DFT results

Sr3Ga3N5 [P-1, No. 2] by G0W0 with spin-orbit coupling → theoretical band gap 2.8 eV
TaW7Se16 [P-6m2, No. 187] by r2SCAN+rVV10 → theoretical band gap 0.0 eV
Cu2In2Se3S [C2, No. 5] by HSE06+D3 → theoretical band gap 1.1 eV; vs measured: CuInS0.5Se1.5 (alloy, I-42d): band gap 1.0 eV (film, spray pyrolysis)
HfSnO4 [Cmmm, No. 65] by r2SCANh → theoretical band gap 4.0 eV
Ga3AlP4 [P-43m] by DFT-HSE06 → theoretical band gap 2.3 eV
La2Zn7Ga [P-4m2, No. 115] by DFT-r2SCAN → theoretical band gap 0.0 eV
BC18O2F15 [P-1] by DFT-HSE06 → theoretical band gap 4.8 eV
ErCu3S3 [R-3, No. 148] by DFT-HSE06 (remark: 4f levels left out) → theoretical band gap 2.5 eV